Simulation summary

Q: What does strained cells' stresses (r2SCAN) give for MgAg2GeTe4 in I-42m (temperature: 900, bands: hse06, carriers: holes, doping: 19)?
A: The AMSET input longitudinal modulus is 61 GPa.

Q: What does strained cells' stresses (r2SCAN) give for PbCsSb in P3m1 (temperature: 600, bands: hse06, carriers: holes, doping: 19)?
A: The AMSET input longitudinal modulus is 33 GPa.

Q: What does strained cells' stresses (r2SCAN+rVV10) give for cinnabar HgTe (temperature: 300, bands: hse06, carriers: electrons, doping: 19)?
A: The AMSET input longitudinal modulus is 43 GPa.

Q: What does strained cells' stresses (r2SCAN+rVV10) give for AlHg2AgTe4 in Pc (temperature: 300, bands: hse06, carriers: electrons, doping: 19)?
A: The AMSET input longitudinal modulus is 65 GPa.

Q: What does strained cells' stresses (r2SCAN) give for zinc-blende GaSb in F-43m (temperature: 600, bands: hse06, carriers: electrons, doping: 19)?
A: The AMSET input longitudinal modulus is 100 GPa.

Task: estimate the strained cells' stresses (r2SCAN) result for Ga4As3P in P-43m.
Answer: AMSET input longitudinal modulus 143 GPa

Q: What does strained cells' stresses (r2SCAN) give for Se2S in P21/c (temperature: 900, bands: hse06, carriers: electrons, doping: 19)?
A: The AMSET input longitudinal modulus is 21 GPa.

Q: What does strained cells' stresses (r2SCAN+rVV10) give for TiCu3Te3I in R3m (temperature: 300, bands: hse06, carriers: electrons, doping: 19)?
A: The AMSET input longitudinal modulus is 60 GPa.

Q: What does strained cells' stresses (r2SCAN+rVV10) give for Ga2Se3 in C2/m (temperature: 900, bands: hse06, carriers: holes, doping: 19)?
A: The AMSET input longitudinal modulus is 35 GPa.

Task: estimate the strained cells' stresses (r2SCAN+rVV10) result for BaLaThCuAu2Bi4 in Cc (temperature: 300, bands: hse06, carriers: holes, doping: 19).
Answer: AMSET input longitudinal modulus 118 GPa

Q: What does strained cells' stresses (r2SCAN+rVV10) give for FeOCl-type ZrNI (temperature: 300, bands: hse06, carriers: electrons, doping: 18)?
A: The AMSET input longitudinal modulus is 79 GPa.

Task: estimate the strained cells' stresses (r2SCAN+rVV10) result for ordered GeTe0.75S0.25 in R-3m (temperature: 600, bands: hse06, carriers: holes, doping: 19).
Answer: AMSET input longitudinal modulus 55 GPa